We ran DFT (LDA) on D023 Al3Zr (100) (8.0 Å thick film) and found that its work function Φ is 4.4 eV. Experimentally, Al3Zr (phase not stated) has a work function of 3.31 eV (1400 K, approximate).
When the (11-20) surface of V2AlN in R-3m (4.3 Å film) is calculated with DFT (r2SCAN), the work function Φ is 3.9 eV.
We ran r²SCAN+rVV10+SOC on PbHf2C MAX phase (11-20) (5.0 Å thick film) and found that its work function Φ is 3.6 eV.
When a (11-20) film of IrRhZn4Si2 (about 8 Å thick, with Pt for the outermost Ir) is calculated with DFT (PBEsol), the work function Φ is 4.7 eV.
We ran DFT (PBEsol) on Ga4CoRu2Sc (11-20) in R-3m (8.5 Å thick film) and found that its work function Φ is 4.5 eV.
When the (11-20) surface of ScTe in P63/mmc (8.1 Å film) is calculated with DFT (r2SCAN), the work function Φ is 3.5 eV.
We ran DFT (r2SCAN) on Cu8Ge (100) in I4/mmm (15.3 Å thick film) and found that its work function Φ is 4.3 eV.
We ran DFT (r2SCAN) on VLiSi2O6 (001) in C2/c (7.4 Å thick film) and found that its work function Φ is 5.2 eV.
When InAuZr (10-10) in P-62m (18.7 Å thick film) is calculated with DFT (PBEsol), the work function Φ is 4.1 eV.
When AlZn2Y3Mg3 (10-10) in P-62m (19.7 Å thick film) is calculated with DFT (r2SCAN), the work function Φ is 3.2 eV.
When a (0001)-oriented slab of Co3Nb (thickness of about 14 Å, with substitution of the outermost Co by Rh) is calculated with DFT (r2SCAN), the work function Φ is 5.2 eV.
When Ga2NbTa2 (100) in P4/mbm (10.3 Å thick film) is calculated with BEEF-vdW, the work function Φ is 4.6 eV.
When GaCoRhMn (110) in F-43m (6.2 Å thick film) is calculated with DFT (PBEsol), the work function Φ is 4.7 eV.
We ran HISS+SOC on Al2AgSrSi (100) in Imm2 (8.4 Å thick film) and found that its work function Φ is 3.7 eV.
We ran hybrid DFT (HSE06) on Ag5Pd (100) in Cmmm (4.0 Å thick film) and found that its work function Φ is 4.4 eV.
When Al2Co3B2 (100) in Cmmm (5.8 Å thick film) is calculated with DFT (r2SCAN) (remark: doubtful: the cells may differ in a second way, such as a distortion that only some of them made, so their differences needn't come from the stated change), the work function Φ is 4.5 eV.